1. fourth transition state in the aqueous cleavage of the Si-N bond of SiF3-N(SiH3)2 (a cluster model of silicon nitride) by F⁻ with NH4⁺, 3 further explicit waters, etchant at 1 mol/L, its parts already together, associative path; at this point: 2 H transfers: ωB97M-V/SMD//B3LYP-D4 Wiberg bond index (WBI) for the Si-N bond to the departing group 0.38, IAO charge on the central Si atom 1.96 e, IAO-derived partial atomic charge on the N being displaced -1.09 e